DFT results

Formula; Symmetry; Method; Mean electron effective mass [electron masses]
monoclinic NbVIr₂Ge₂; Pm; r²SCAN; 0.43
galenobismutite (PbBi₂S₄); -; r²SCAN+rVV10; 0.28
monoclinic Sr₂W₃O₁₀; C2/m; r²SCAN+U; 1.60
rhombohedral Rb₃Tl₃PbO₈; R3̄m; r²SCAN; 0.36
triclinic MgMo₃S₄; P1̄; r²SCAN; 0.93
CsNaGa2H8; R-3; r²SCAN; 0.64
spinel Li₂ZnCl₄; -; r²SCAN; 0.44
LiRuF5; C2/c; r²SCAN; 36.00
monoclinic Na₆Mn₂V₄O₁₅; P2/c; r²SCAN+U; 19.00
monoclinic CsSb₂O₄(PO₄); C2/m; r²SCAN; 0.45
trigonal YCoTeO₆; P3̄1c; r²SCAN+U; 5.90
triclinic C₂₆H₁₈Br₂Cl₂CuN₄O₆S₂; P1̄; r²SCAN+rVV10; 11.00
rhombohedral Li₂MnGeBr₆; R3; r²SCAN+U+rVV10; 2.10
monoclinic PaZrN₃; C2/m; r²SCAN; 0.96
orthorhombic MnF₃; Pbam; r²SCAN+U; 0.89
rhombohedral LiIrF₆; R3̄; r²SCAN; 34.00
triclinic CoCrPaO₆; P1̄; r²SCAN+U; 16.00
CsIF2; P63/mmc; r²SCAN; 0.97
monoclinic CrTiVSe₄; Cm; r²SCAN; 1.70
cubic Yb₂O₃; Ia3̄; r²SCAN; 8.70
FrCuUTe3; Cmcm; r²SCAN+rVV10; 2.50
monoclinic K₃Tl₂AcO₆; C2/m; r²SCAN; 0.38
orthorhombic ErSI; Pmmn; r²SCAN+rVV10; 0.85
Ruddlesden-Popper Ba2SnO4; I4/mmm; r²SCAN; 0.41